Formula, Space group, Method, Hole effective mass (harmonic mean over directions) [m_0], Voigt–Reuss–Hill shear modulus [GPa], Polycrystalline Young's modulus (Hill) [GPa], Maximum zone-centre vibrational frequency of the computational cell [cm-1], Excess enthalpy over a mechanical mixture of C2 Li2Al2SeTe3 and C2 Li2Ga2SeTe3 [meV/atom], ν_VRH
ordered LiAl0.5Ga0.5Se0.5Te1.5, P1, r2SCAN, 0.461, 15.62, 40.38, 343.9, 0.507, 0.292